Simulation summary

Task: estimate the DFT (PBEsol) result for a (110) film of Sc2CoGa (about 9 Å thick, with Cu for the outermost Ga).
Answer: WF 3.47 eV

Task: estimate the DFT (PBEsol) result for a Ni5Fe(010) slab in #65 (d_slab = 20.8 Å).
Answer: WF 4.89 eV